Q: What does the RPA on formation and cohesion (on r2SCAN's orbitals) give for pyrochlore Y$_{2}$Pt$_{2}$O$_{7}$?
A: The RPA cohesive energy is 5.57 eV atom⁻¹ and the RPA formation energy is -2.22 eV atom⁻¹.

Q: What does r2SCAN meta-GGA give for Ti$_{8}$C$_{4}$O$_{3}$ [C2/m, no. 12]?
A: The magnetic moment per atom is 0.00 μB per atom.

Task: estimate the r2SCAN meta-GGA result for Hf$_{2}$Zn(110) [I4/mmm, no. 139].
Answer: work function φ 4.27 eV

Q: What does r2SCAN meta-GGA give for ThMoSi$_{2}$ [Pnma, no. 62]?
A: The V/N is 19.1 Å^3/atom.

Task: estimate the r2SCAN meta-GGA result for NiFeO(PO$_{4}$) [Pnma, no. 62].
Answer: magnetic moment per atom 0.00 μB per atom

Task: estimate the r2SCAN meta-GGA result for VMnGa$_{5}$(310) [Cmmm, no. 65].
Answer: γ$_{surf}$ 1.12 J m⁻²

Task: estimate the r2SCAN meta-GGA result for Sr$_{2}$Pt$_{3}$O$_{8}$ [R-3m, no. 166] (no spin).
Answer: E$_{form}$ -1.49 eV atom⁻¹

Task: estimate the r2SCAN+rVV10 result for NaAsS2 [P21/c].
Answer: rigidity modulus 11 GPa and modulus of elasticity 29 GPa